Computed values

At the LAK on r2SCAN geometries level, a Ga atom (bonded to 4 O; 3.42 Å from the defect) at interstitial H (charge -1; as a hydroxyl; nearest metals Ga at 2.5 Å, Ga at 2.7 Å, In at 2.7 Å, Ga at 3.3 Å and Zn at 3.3 Å) in amorphous InGaZnO4 with a low mass density of 5.24 g cm⁻³ (remark: such values missed their lab check; a learned potential made the glass; metals trap two of the electrons, and in HSE06 such forms are almost never as stable as charge +1; includes a lasting rearrangement of the glass) shows a quadrupole coupling C_Q of ⁷¹Ga of 14.9 MHz.